Calculated properties

At the r2SCAN+rVV10 level, Ir/Cu(111) (single adatom) (remark: this method missed its lab check on metal adatoms) shows an adsorption energy from the free atom (negative if bound) of -4.190 eV.